ScMg₂Pt [F4̄3m] was studied in DFT (r2SCAN), where its reflectivity for light of wavelength 450 nm equals 41 %, its reflectivity for light of wavelength 550 nm equals 45 %, its reflectivity for light of wavelength 633 nm equals 37 % and its reflectivity for light of wavelength 650 nm equals 39 %.
Within DFT (r2SCAN), CaRh₂In₂ [P4/mbm] is found to have a reflectivity for light of wavelength 450 nm of 45 %, a reflectivity for light of wavelength 550 nm of 47 %, a reflectivity for light of wavelength 633 nm of 56 % and a reflectivity for light of wavelength 650 nm of 55 %.